Computed values

| formula | symmetry | method | theoretical band gap [eV] | experiment |
|---|---|---|---|---|
| HgSn | No. 221 | GW (G₀W₀@PBEsol) | 0.00 | HgSn (phase not stated): band gap 0 eV (a metal, no gap) |